Calculated properties

Tm-doped, O-deficient tetragonal ZrO₂ (P42/nmc) with Tm on 12.5% of cation sites and compensating vacancies on 3.12% of O sites, fully relaxed Zr₂₈Tm₄O₆₂ supercell, one special quasi-random structure; r2SCAN+rVV10; crystal volume per cation-sublattice site: 33.73 Å³
non-crystalline In–Ga–Zn oxide with [In]:[Ga]:[Zn] = 1:3:6, O atom (bonded to 2 Ga and 1 Zn; 3.59 Å from the defect) at interstitial H (charge -1; as a hydroxyl; nearest metals Zn at 2.5 Å, Ga at 2.5 Å, In at 2.6 Å, Zn at 2.6 Å and Zn at 2.9 Å); LAK on r2SCAN geometries (remark: such values missed their lab check; a learned potential made the glass; metals trap two of the electrons, and in HSE06 such forms are almost never as stable as charge +1; includes a lasting rearrangement of the glass); ¹⁷O NMR quadrupolar coupling parameter C_Q: 4.86 MHz